Crystal; Space group; Case; Method; Remark; Result
hexagonal titanium aluminum carbide Ti2AlC; #194; P in an interstitial position (P_i), most stable site, P next to 3 Al and 6 Ti; r2SCAN meta-GGA; -; "Bader charge on P -2.49 e; phosphorus atomic volume V from Bader partitioning 25.5 Å3"
pristine monoclinic ZrO2(-111); -; "P atom (in Cl2P; bonded to 2 Cl, and to O of the surface) of reacted PCl3 (split into Cl2P (on O and Zr) and Cl (on Zr)), coverage 0.75 per nm²"; r²SCAN on r²SCAN+rVV10 geometries; other products may be lower; "atoms-in-molecules (AIM) charge on P in the ground state 1.77 e; final-state partial charge on P from Bader analysis, including the charge of the core hole 1.52 e; extra electrons in the adsorbate's Bader volumes with the core hole relative to the ground state (overestimate of charge transfer) 0.51"
an extra P atom in amorphous W50Si20N30; -; relaxed from the largest voids, mean over sites; r2SCAN meta-GGA; a learned potential made the glass; "Bader charge of P at the saddle point of the lowest-barrier hop -0.55 e; atomic volume of P from Bader analysis, saddle point of the easiest hop 14.9 Å3; atomic magnetic moment of P at the saddle of the minimum-barrier hop 0 μ_B; P nearest-neighbor distance in the transition state of the easiest hop 2.16 Å"
orthorhombic RhSi (rhodium monosilicide); #62; phosphorus trapped by the silicon vacancy, P next to 6 Rh and 2 Si; r2SCAN meta-GGA; -; "Bader charge on P -0.08 e; phosphorus atomic volume V from Bader partitioning 13.2 Å3"